Calculated properties

rev-vdW-DF2 gives a neutral Si vacancy (site 4 of 6) in Si6GeSn5 (space group Cm) (36-atom cell, from the pure elements) an E_form of 0.25 eV.